* ScGeBiSe4, freestanding sheet: DFT-r2SCAN mean distance to the nearest neighbour 2.764 Å, height between the outermost atoms 9.892 Å, lattice constant a 4.009 Å, mean distance from the Se site to its first shell of neighbours 2.848 Å